Relaxed structures from a DFT study of the reaction Cl* → Cl(g) (desorption of a radical) at a surface Ga atom on otherwise clean GaP(001)-2×4 with mixed dimers

They can include metastable forms and reference structures, such as a clean host or a free molecule. Learned potentials proposed many of the starting structures, and made any amorphous part.

A slab (ClGa50H24P50, net moment 1 μB), relaxed in r2SCAN+rVV10 with the first 56 atoms held:
125
Lattice="15.3776 0 0 0 15.3776 0 0 0 25" pbc="T T F"
H 0.835 0 6
H 3.01 0 6
H 6.854 0 6
H 8.524 0 6
H 10.698 0 6
H 14.543 0 6
H 3.01 3.844 6
H 4.679 3.844 6
H 6.854 3.844 6
H 10.698 3.844 6
H 12.368 3.844 6
H 14.543 3.844 6
H 0.835 7.689 6
H 3.01 7.689 6
H 6.854 7.689 6
H 8.524 7.689 6
H 10.698 7.689 6
H 14.543 7.689 6
H 3.01 11.533 6
H 4.679 11.533 6
H 6.854 11.533 6
H 10.698 11.533 6
H 12.368 11.533 6
H 14.543 11.533 6
P 1.922 0 6.929
P 5.767 0 6.929
P 9.611 0 6.929
P 13.455 0 6.929
P 1.922 3.844 6.929
P 5.767 3.844 6.929
P 9.611 3.844 6.929
P 13.455 3.844 6.929
P 1.922 7.689 6.929
P 5.767 7.689 6.929
P 9.611 7.689 6.929
P 13.455 7.689 6.929
P 1.922 11.533 6.929
P 5.767 11.533 6.929
P 9.611 11.533 6.929
P 13.455 11.533 6.929
Ga 1.922 1.922 8.288
Ga 5.767 1.922 8.288
Ga 9.611 1.922 8.288
Ga 13.455 1.922 8.288
Ga 1.922 5.767 8.288
Ga 5.767 5.767 8.288
Ga 9.611 5.767 8.288
Ga 13.455 5.767 8.288
Ga 1.922 9.611 8.288
Ga 5.767 9.611 8.288
Ga 9.611 9.611 8.288
Ga 13.455 9.611 8.288
Ga 1.922 13.455 8.288
Ga 5.767 13.455 8.288
Ga 9.611 13.455 8.288
Ga 13.455 13.455 8.288
P 3.849 1.904 9.616
P 11.56 1.915 9.619
P 7.706 1.97 9.621
P 7.704 5.724 9.599
P 3.853 5.771 9.633
P 11.56 5.78 9.627
P 3.852 9.595 9.622
P 11.563 9.6 9.614
P 7.704 9.669 9.623
P 7.704 13.414 9.6
P 3.851 13.455 9.626
P 11.562 13.469 9.625
P 0.018 1.955 9.728
P 0.02 5.738 9.741
P 0.02 9.646 9.729
P 0.022 13.425 9.741
Ga 7.757 7.683 10.878
Ga 7.735 15.369 10.889
Ga 11.655 0.01 10.955
Ga 3.895 3.825 10.988
Ga 11.524 3.84 10.989
Ga 7.774 3.863 11.011
Ga 3.907 7.687 10.966
Ga 11.663 7.7 10.954
Ga 3.913 11.517 10.996
Ga 11.535 11.526 10.98
Ga 7.767 11.561 11.026
Ga 3.903 15.375 10.951
Ga 0.039 0.008 11.123
Ga 0.03 7.701 11.125
Ga 0.058 3.837 11.194
Ga 0.081 11.529 11.198
P 5.865 7.681 12.23
P 9.687 7.662 12.175
P 5.833 15.329 12.225
P 9.678 15.343 12.185
P 5.864 3.838 12.347
P 9.62 3.882 12.407
P 5.858 11.563 12.371
P 9.638 11.574 12.393
P 2.059 0.031 12.508
P 13.382 3.824 12.531
P 2.046 7.739 12.508
P 13.398 11.505 12.523
P 13.454 0.041 12.555
P 2.064 3.795 12.569
P 13.45 7.722 12.559
P 2.09 11.5 12.579
Ga 3.051 5.788 13.37
Ga 12.346 5.794 13.419
Ga 3.117 13.483 13.405
Ga 12.389 13.477 13.398
Ga 3.255 1.885 13.543
Ga 12.237 1.91 13.539
Ga 12.237 9.597 13.538
Ga 5.936 1.834 13.631
Ga 9.555 1.839 13.616
Ga 5.561 5.812 13.645
Ga 9.551 9.539 13.597
Ga 3.269 9.587 13.556
Ga 5.968 9.558 13.64
Ga 9.801 5.865 13.758
Ga 5.626 13.501 13.804
Ga 9.881 13.528 13.789
Ga 7.753 14.471 14.722
P 7.75 1.432 15.122
Ga 7.905 6.815 15.1
P 7.778 9.206 15.137
Cl 7.167 5.935 16.967

A slab (ClGa50H24P50, net moment 1 μB), relaxed in r2SCAN+rVV10 with the first 56 atoms held:
125
Lattice="15.3776 0 0 0 15.3776 0 0 0 25" pbc="T T F"
H 0.835 0 6
H 3.01 0 6
H 6.854 0 6
H 8.524 0 6
H 10.698 0 6
H 14.543 0 6
H 3.01 3.844 6
H 4.679 3.844 6
H 6.854 3.844 6
H 10.698 3.844 6
H 12.368 3.844 6
H 14.543 3.844 6
H 0.835 7.689 6
H 3.01 7.689 6
H 6.854 7.689 6
H 8.524 7.689 6
H 10.698 7.689 6
H 14.543 7.689 6
H 3.01 11.533 6
H 4.679 11.533 6
H 6.854 11.533 6
H 10.698 11.533 6
H 12.368 11.533 6
H 14.543 11.533 6
P 1.922 0 6.929
P 5.767 0 6.929
P 9.611 0 6.929
P 13.455 0 6.929
P 1.922 3.844 6.929
P 5.767 3.844 6.929
P 9.611 3.844 6.929
P 13.455 3.844 6.929
P 1.922 7.689 6.929
P 5.767 7.689 6.929
P 9.611 7.689 6.929
P 13.455 7.689 6.929
P 1.922 11.533 6.929
P 5.767 11.533 6.929
P 9.611 11.533 6.929
P 13.455 11.533 6.929
Ga 1.922 1.922 8.288
Ga 5.767 1.922 8.288
Ga 9.611 1.922 8.288
Ga 13.455 1.922 8.288
Ga 1.922 5.767 8.288
Ga 5.767 5.767 8.288
Ga 9.611 5.767 8.288
Ga 13.455 5.767 8.288
Ga 1.922 9.611 8.288
Ga 5.767 9.611 8.288
Ga 9.611 9.611 8.288
Ga 13.455 9.611 8.288
Ga 1.922 13.455 8.288
Ga 5.767 13.455 8.288
Ga 9.611 13.455 8.288
Ga 13.455 13.455 8.288
P 3.848 1.912 9.615
P 11.562 1.911 9.616
P 7.705 1.975 9.623
P 7.705 5.723 9.602
P 3.852 5.769 9.627
P 11.559 5.772 9.626
P 3.85 9.594 9.622
P 11.561 9.593 9.621
P 7.705 9.66 9.628
P 7.704 13.412 9.599
P 3.848 13.467 9.621
P 11.563 13.471 9.622
P 0.02 1.957 9.73
P 0.021 5.733 9.742
P 0.021 9.641 9.73
P 0.02 13.426 9.739
Ga 3.901 0.007 10.949
Ga 7.735 7.678 10.895
Ga 7.734 15.371 10.884
Ga 11.657 0.01 10.955
Ga 3.908 3.83 10.995
Ga 11.531 3.832 10.989
Ga 7.764 3.865 11.026
Ga 3.914 7.685 10.959
Ga 11.646 7.686 10.962
Ga 3.91 11.53 10.976
Ga 11.528 11.53 10.971
Ga 7.764 11.556 11.018
Ga 0.041 0.009 11.122
Ga 0.041 7.694 11.122
Ga 0.08 3.836 11.205
Ga 0.08 11.527 11.185
P 5.847 7.613 12.242
P 9.669 7.619 12.198
P 5.832 15.337 12.221
P 9.679 15.341 12.182
P 5.852 3.876 12.363
P 9.632 3.88 12.399
P 5.85 11.586 12.35
P 9.633 11.587 12.387
P 2.057 0.038 12.506
P 13.393 3.82 12.527
P 2.061 7.684 12.509
P 13.398 11.516 12.517
P 13.456 0.038 12.553
P 2.089 3.821 12.578
P 13.452 7.686 12.555
P 2.083 11.517 12.567
Ga 3.118 13.499 13.408
Ga 12.38 13.487 13.407
Ga 3.253 1.902 13.537
Ga 12.243 1.913 13.539
Ga 3.172 5.772 13.456
Ga 12.328 5.761 13.454
Ga 3.187 9.569 13.465
Ga 12.308 9.579 13.466
Ga 9.559 1.843 13.605
Ga 5.934 1.857 13.61
Ga 9.691 9.545 13.559
Ga 5.797 9.563 13.563
Ga 5.715 5.799 13.842
Ga 9.784 5.828 13.832
Ga 5.625 13.515 13.799
Ga 9.873 13.537 13.792
Ga 7.746 14.49 14.718
P 7.742 8.947 14.808
P 7.749 1.447 15.107
Ga 7.749 6.473 15.158
Cl 7.76 6.194 17.326
